Computed values

Nb3Rh (Pm-3n, cubic), Ta substitutional on Nb (TaNb), on 1 of 24 sublattice sites
functional: HSE06
remark: doubtful: it includes the strain energy of another functional's geometry
ΔE_sub: -0.09 eV

Cu2HgSnSe2Te2 (Fmm2, orthorhombic), neutral vacant Cu site (VCu), calculated in a cell of 32 atoms
functional: HSE06
DOS near E_F (about ±0.4 eV): 0.273 states/eV per atom

Ca6Pd5Ag, slab cut parallel to the (010) plane, film thickness ~15 Å, {110}-oriented with respect to the parent cubic axes, La in place of the outermost Ca
functional: HSE06
calculated E_g: 0.00 eV

Au3Ge2 (P-1, triclinic)
functional: r²SCAN
mean atomic volume: 18.9 A^3/atom